Computed values

When cubic RhCa₂ (1 1 1) (Fm3̄m, #225) (slab thickness = 3.9 Å) is calculated with MS0, the electron work function is 2.7 eV. Measurements on TiS2 (1T, P-3m1) find a band gap of 0.17 eV. When tetragonal titanium disulphide (TiS₂) (I4₁/amd, #141) is calculated with HSE12s, the calculated widest band gap in the vicinity of the Fermi level is 0.315 eV and the calculated HOMO-LUMO gap is 0.315 eV. We ran GGA-PBEsol on a neutral missing Ge atom (next to 3 Ir) in hexagonal PdIrMg₄Ge₂ (P6̄m2, #187) (32-atom supercell, referenced to the pure elements) (remark: doubtful) and found that its E_f is 2.6 eV. We ran r²SCAN+rVV10 on Zn at the In position in tetragonal AlInSc₂C (P4/mmm, #123) (25% Zn substitution) and found that its average DOS within approximately ±0.4 eV of the Fermi level is 0.299 states/eV per atom. When monoclinic Pt₂ScLaGe₂ (C2/m, #12) is calculated with r2SCAN meta-GGA, the V/N is 20 A^3/atom. When the (11-20) surface of ZrTa2SiC4 (P3m1) (6.7 Å film) is calculated with PET-OMat-S (machine-learned potential), the surface energy is 1.6 J/m². When tetragonal CoZrHfSi₂ (1 0 0) (I4̄m2, #119) (slab thickness = 3.8 Å) is calculated with HSE06 hybrid DFT, the net magnetic moment μ is 0.2 μB per atom. We ran HSEsol on tetragonal VNbO₅ (1 0 0) (P4/nmm, #129) (slab thickness = 16.9 Å) and found that its calculated E_g is 3.0 eV. When a neutral missing Bi atom in orthorhombic Na₃Sr₂CaSb₂Bi (Amm2, #38) (supercell of 36 atoms) is calculated with GGA-PBEsol (remark: doubtful), the total spin magnetic moment of the cell is 0.333 Bohr magnetons and the maximum local spin moment is 0.017 Bohr magnetons. We ran TM on tetragonal Sn₂In (0 0 1) (I4/mmm, #139) (slab thickness = 14.7 Å) (remark: doubtful: the cell isn't fully relaxed) and found that its average DOS within approximately ±0.2 eV of the Fermi level is 0.594 states/eV per atom. We ran SOGGA11 on Fe at the Co position (next to 4 Co and 8 Pt) in tetragonal Pd₂Pt₃Co₅ (P4/mmm, #123) (20% Fe substitution) and found that its average DOS within approximately ±0.4 eV of the Fermi level is 1.211 states/eV per atom, its spin polarization ratio near the Fermi energy is -59.29 %, its total spin magnetic moment of the cell is 11.89 Bohr magnetons and its maximum local spin moment is 2.790 Bohr magnetons. We ran r2SCAN meta-GGA on Ge at the As position in triclinic Sr₂SbSnAs (P1̄, #2) (1 out of 6) and found that its total spin magnetic moment of the cell is 1 Bohr magnetons and its maximum local spin moment is 0.206 Bohr magnetons.